Formula & Symmetry & Functional & Result & observed \\
\hline
Ba2Ti3O8 & C2/m & r2SCAN+U & mass density 4.81 g/cc; E$_{hull}$ (compound itself excluded from the hull) 70 meV per atom & Ba2Ti3O8 (phase not stated): density 5.91 g/cm³ \\
Cu1 Ga1 Se4 Si1 & I-4, tetragonal & r2SCAN+rVV10 & mass density 4.97 g/cc; E$_{hull}$ (compound itself excluded from the hull) 0 meV per atom; E$_{coh}$ 3.79 eV atom⁻¹ & Cu1 Ga1 Se4 Si1 (tetragonal): density 4.71 g/cm³ (calculated from X-ray cell) \\
P1 Sr1 & P-62m, hexagonal & LAK & mass density 3.40 g/cc; E$_{hull}$ (compound itself excluded from the hull) -48 meV per atom & - \\
Ga2Al4O9 & P-3c1 & r2SCAN & mass density 4.88 g/cc; E$_{hull}$ (compound itself excluded from the hull) 14 meV per atom; E$_{coh}$ 5.93 eV atom⁻¹ & - \\
Se5 Zr1 & Cmcm, orthorhombic & rev-vdW-DF2 & mass density 5.13 g/cc; E$_{hull}$ (compound itself excluded from the hull) 20 meV per atom; DOS(E$_F$) 0.01 per eV per atom & - \\
Ga1 Hf3 N2 & P6$_3$/mmc, hexagonal & r2SCAN & mass density 12.44 g/cc; E$_{hull}$ (compound itself excluded from the hull) 52 meV per atom; E$_{coh}$ 6.68 eV atom⁻¹; DOS(E$_F$) 0.36 per eV per atom & - \\
Cu1 O8 P2 Sr1 Zn1 & P-1, triclinic & r2SCAN+U+rVV10 & mass density 4.52 g/cc; E$_{hull}$ (compound itself excluded from the hull) -2 meV per atom & - \\
Ir1 Ni1 Si1 & F-43m, cubic & r2SCAN & mass density 11.49 g/cc; E$_{hull}$ (compound itself excluded from the hull) -10 meV per atom; E$_{coh}$ 6.06 eV atom⁻¹; DOS(E$_F$) 0.39 per eV per atom & - \\